tetragonal MgCdSn₂P₄ (space group I4̄, #82) | DFT-r2SCAN | cell volume per atom 25.2 Å³ per atom